Simulation summary

| crystal | symmetry | case | theory | remark | a_iso(²⁷Al) [MHz] | ²⁷Al dipolar hyperfine coupling b (A∥ = a_iso + 2b) [MHz] |
|---|---|---|---|---|---|---|
| wurtzite aluminum nitride | P6_3mc, No. 186 | Al-site Mg adjacent to an Al vacancy defect, charge 0, spin 1, about Cs symmetry, nucleus: Al with 4 N at 1.83 to 1.89 Å, 1.89 Å from the atom with the most spin, mean of 2 alike | HSE06 | the ground state is unsure; may be spin-contaminated; the isotropic part lacks core polarization | -13.8 | 0.64 |